elementary step Ru(chd)(CO)<sub>3</sub>(ads) → Ru(cyclo[CH<sub>2</sub>CHCHCHCHCH])(CO)<sub>3</sub>(ads) + H(ads) on CO-precovered Ru(0001) (3.8 CO/nm²), 1.59 nm² cell, chd: 1,3-cyclohexadiene by rev-vdW-DF2 (remark: this method missed its lab check on clean surfaces' barriers; it binds differently on the clean surface) => transition-state energy relative to that on the clean surface, both referenced to the gas phase 0.49 eV